Computed values

Q: What does hybrid DFT (HSE06) give for Ga-on-As substitution close to the Al<sub>2</sub>O<sub>3</sub>/In<sub>0.5</sub>Ga<sub>0.5</sub>As(001) interface, In<sub>0.5</sub>Ga<sub>0.5</sub>As cation-terminated (7.9 Å into the In0.5Ga0.5As from interface 2, the lower cation-terminated (001) face of In0.5Ga0.5As against Al2O3, at a site bonded to 2 Ga + 2 In) (remark: one site in one model; one charge is only metastable; this method missed its lab check)?
A: The vertical level above valence band of In0.5Ga0.5As (charge -1 to -2) is 1.00 eV, the relaxation energy after the vertical transition (charge -1 to -2) is 0.24 eV, the vertical level above valence band of In0.5Ga0.5As (charge -2 to -1) is 0.54 eV, the relaxation energy after the vertical transition (charge -2 to -1) is 0.23 eV and the mass-weighted displacement ΔQ between the charge states (-1/-2) is 3.6 amu^½ Å.